orthorhombic WMoSe<sub>2</sub>S<sub>2</sub> (space group Pmma), (100) slab
functional: r²SCAN+rVV10
γ<sub>surf</sub>: 0.2 J m⁻²